PBEsol on HSE06 geometries gives S on O's site next to S on O's site in monoclinic HfO2 (P21/c) (charge +1, spin 1/2, on the O site with 3 Hf at a mean 2.08 Å and the O site with 3 Hf at a mean 2.08 Å, about C1 symmetry, nucleus: O with 4 Hf at 2.17 to 2.24 Å, 2.78 Å from the atom with the most spin) (remark: this charge is never the stable one) an a_iso(¹⁷O) of -17.1 MHz, an anisotropic ¹⁷O hyperfine coupling constant b (A∥ = a + 2b) of -5.46 MHz and a ∫(ρ↑ − ρ↓) dV over the atom's Voronoi cell of 0.039 electrons.